Simulation summary

With revPBE, we obtain for the (110) surface of KHg2 in Imma (4.5 Å film) a work function φ of 1.28 eV.
With revPBE, we obtain for a thin film exposing the (111) face of aluminum (about 9 Å thick) a work function φ of 3.97 eV.
With r²SCAN, we obtain for a thin film exposing the (001) face of Co1 Rh1 (about 8 Å thick ({10-11} on the underlying hexagonal axes), with Ni for the outermost Co) a work function φ of 4.68 eV.
With GGA-PBEsol, we obtain for an atomically thin sheet of S4 Sn1 V1 in C2/m (1 layer) a work function φ of 5.98 eV.
Calculations on the (1 0 0) face of As1 Ba1 Fe2 P1 in I4mm (7.8 Å film) with GGA-PBE (remark: doubtful) yield a work function φ of 3.78 eV.
Calculations on the (11-20) face of Pb1 Se2 Ta1 in P-6m2 (5.1 Å film) with PW91 yield a work function φ of 4.46 eV.
With GGA-PBEsol, we obtain for the (0 1 0) face of Ir3 Pt1 in Pmmn (5.8 Å film) a work function φ of 5.62 eV.
Calculations on tellurium-site arsenic in a sheet of molybdenum ditelluride (7.14% As) with GGA-PBEsol (remark: doubtful) yield a work function φ of 5.07 eV.
With GGA-PBE, we obtain for the (10-10) surface of NiAs-type SnCu in P63/mmc (14.1 Å film) a work function φ of 4.18 eV.
With GGA-PBEsol, we obtain for the (1 1 1) face of L12 Au3Cu (9.2 Å film) (remark: doubtful) a work function φ of 5.18 eV.
Calculations on an atomically thin sheet of Br2 Pt1 Sb2 Zr1 in Pm (1 layer) with rVV10 (remark: doubtful: the cells may differ in a second way, such as a distortion that only some of them made, so their differences needn't come from the stated change) yield a work function φ of 4.91 eV.
Calculations on a thin film exposing the (100) face of nickel monosilicide (about 8 Å thick, with Al for the outermost Si) with LDA yield a work function φ of 4.18 eV.
Calculations on the (1 0 0) face of niobium diarsenide in C2/m (12.3 Å film) with GGA-PBE yield a work function φ of 4.67 eV.
With GGA-PBEsol, we obtain for the (0 0 1) face of CrB-type nickel monoboride (10.4 Å film) a work function φ of 5.30 eV.
With GGA-PBE, we obtain for the (0 1 0) face of ordered Ta0.5Nb0.5 in Cmmm (11.6 Å film) a work function φ of 4.64 eV.
With GGA-PBEsol, we obtain for the (0 1 0) face of titanium monosilicide in Cmmm (4.1 Å film) a work function φ of 3.69 eV.
With r²SCAN, we obtain for the (0 1 0) face of As1 O1 Ta1 in P21/c (8.4 Å film) (remark: doubtful) a work function φ of 4.60 eV.
With r2SCAN+rVV10, we obtain for selenium-site antimony in a sheet of ordered InSe0.5S0.5 (under -1.2% of biaxial strain in its plane, 25% Sb) (remark: doubtful) a work function φ of 5.87 eV.
With GGA-PBE, we obtain for the (11-20) face of Fe1 Ni1 in R-3m (6.3 Å film) a work function φ of 4.23 eV.
With GGA-PBE, we obtain for the (0001) face of Fe2 Mn1 in P-3m1 (9.7 Å film) (remark: doubtful) a work function φ of 4.00 eV.
With GGA-PBEsol, we obtain for the (11-20) face of C1 Mo1 Ti1 in P3m1 (4.5 Å film) a work function φ of 3.59 eV.
Calculations on selenium-site phosphorus (next to 2 Mo and 1 W) in a sheet of Mo1 S4 Se2 W2 (1 in 6) with GGA-PBEsol (remark: doubtful) yield a work function φ of 5.84 eV.
Calculations on the (0 0 1) face of thorium dodecaboride in Fm-3m (11.3 Å film) with r2SCAN+SOC yield a work function φ of 4.96 eV.
With PW91, we obtain for the (0 1 0) face of ordered W0.5Mo0.5 in Cmmm (13.5 Å film) a work function φ of 4.71 eV.
Calculations on the (100) surface of ZrTiSi2 in Pmn21 (3.7 Å film) with GGA-PBE yield a work function φ of 4.02 eV.
With r²SCAN, we obtain for the (11-20) face of Co1 Mn1 in P-6m2 (7.3 Å film) (remark: doubtful) a work function φ of 4.47 eV.
With GGA-PBEsol, we obtain for the (1 0 0) face of Re1 Si4 V1 in C2/m (15.4 Å film) a work function φ of 4.53 eV.
Calculations on the (0 1 0) face of Ge2 Mg1 Sc1 in Amm2 (4.0 Å film) with GGA-PBEsol yield a work function φ of 4.24 eV.
With rSCAN, we obtain for an atomically thin sheet of Mo1 S1 Te3 W1 (remark: doubtful) a work function φ of 5.20 eV.
With vdW-DF-cx, we obtain for the (0 0 1) face of ordered In0.5Ga0.5Bi in P-4m2 (19.1 Å film) a work function φ of 4.42 eV.
With rev-vdW-DF2, we obtain for the (11-20) surface of HfZrCN in R3m (4.9 Å film) a work function φ of 3.69 eV.
Calculations on the (11-20) face of Ni1 Pt1 in R-3m (9.3 Å film) with LDA yield a work function φ of 5.25 eV.